According to RPBE on rescaled rev-vdW-DF2 geometries, one germanium atom incorporated on the silicon sublattice of CoSi at 0.6 Å below the Co/Si-terminated (100) face (remark: the same calculation in rev-vdW-DF2 missed its lab check on pure metals; the clean slab may be magnetic) has a formation energy of substitutional Ge on the Si site (referenced to the elemental solids) of 0.56 eV.

According to PBEsol on HSE06 geometries, nitrogen replacing oxygen in wurtzite zinc oxide (charge +1, spin 1, about C1 symmetry, nucleus: O with 4 Zn at 1.96 to 1.98 Å, 3.14 Å from the atom with the most spin) (remark: this charge is never the stable one) has an a_iso(¹⁷O) of -2.16 MHz, an A_dip(¹⁷O) (A∥ = A_iso + 2A_dip) of -3.37 MHz, an eQV_zz/h at the ¹⁷O nucleus of -0.47 MHz and an integrated spin magnetization in the atom's Voronoi volume of 0.041 electrons.

According to RPBE//rev-vdW-DF2, dissociation of adsorbed CHCHCHCH into CHCHCHC* and H* on Si-terminated C54 TiSi2(111) (remark: not checked against measurements; the surface itself rearranges) has a ΔE of reaction with adsorbates at infinite separation of 0.19 eV.

According to optB88-vdW//rev-vdW-DF2, the reaction SiF4* → SiF3* + F* on Mo(110) precovered with 14.3 Si per nm² (1.12 nm² cell) (remark: the same calculation in rev-vdW-DF2 missed its lab check on clean surfaces' barriers) has a transition-state energy relative to the adsorbed reactant of 0.90 eV, a reverse E_a relative to isolated adsorbed products of 1.07 eV and an apparent activation energy relative to the gas-phase reactant of 0.61 eV.